When the reaction O-[C4H12NSi]* + MoOF4 → O-MoOF3* + [C4H12NSi]F at a full inhibitor layer of bis(dimethylamino)dimethylsilane (bound by SiMe2(NMe2)2 + H* → SiC4H12N* + C2H7N; 2.1 per nm²), less one molecule per cell, on amorphous SiO2 with 4.1 OH per nm² (1.45 nm² cell) is calculated with r2SCAN+rVV10 (remark: not checked against measurements; an unconfirmed saddle; one patch of a glass that a learned potential made; the reference layer relaxed to a lower form; the slab has a lower form), the saddle-point energy relative to the isolated reactants is 0.43 eV.
We ran ωB97M-V//r2SCAN+rVV10 on the reaction N-H* + Ru(tmm)(CO)3 → N-Ru(CO)3(tmm·H)* (Ru(tmm)(CO)3 = tricarbonyl(trimethylenemethane)ruthenium) at a full inhibitor layer of methanesulfonic acid (bound by MeSO3H + NH2* → CH3SO3* + NH3; 3.4 per nm²), less one molecule per cell, on a-Si3N4 with 4.3 NH2/nm² and 4.3 NH/nm² (cell footprint 1.16 nm²) (remark: not checked against measurements; its edge-sharing tetrahedra may be unusually reactive; one patch of a glass that a learned potential made; the slab has a lower form) and found that its saddle-point energy relative to the isolated reactants is 1.33 eV, its activation energy from the adsorbed state is 2.04 eV, its transition-state energy difference between the inhibited and uninhibited surfaces (inhibited − uninhibited, each at its best site) is 0.78 eV and its adsorbed-product state energy with respect to the isolated reactants is 0.52 eV.
We ran optB88-vdW//r2SCAN+rVV10 on the reaction [C2H3O2]* + HfCp(NMe2)3 → NMe2* + [C2H3O2]Hf(C5H5)(NMe2)2* (HfCp(NMe2)3 = (cyclopentadienyl)tris(dimethylamido)hafnium) at a full inhibitor layer of acetic acid (bound by AcOH → C2H3O2* + ½ H2; 7.6 per nm²), less one molecule per cell, on Ru(0001) (clean surface) (cell footprint 1.57 nm²) (remark: not checked against measurements; from a constrained structure, not a true saddle) and found that its saddle-point energy relative to the isolated reactants is 3.28 eV and its activation energy from the adsorbed state is 4.10 eV.
We ran rev-vdW-DF2//r2SCAN+rVV10 on the reaction Hf(OiPr)4 → C12H27HfO4* + H* (by C-H scission; Hf(OiPr)4 = tetraisopropoxohafnium) at a full inhibitor layer of aniline (bound by aniline → C6H6N* + ½ H2; 2.0 per nm²) on W(110) (clean surface) (cell footprint 1.48 nm²) (remark: not checked against measurements) and found that its saddle-point energy relative to the isolated reactants is -0.18 eV, its activation energy from the adsorbed state is 1.40 eV and its transition-state energy difference between the inhibited and uninhibited surfaces (inhibited − uninhibited, each at its best site) is 2.59 eV.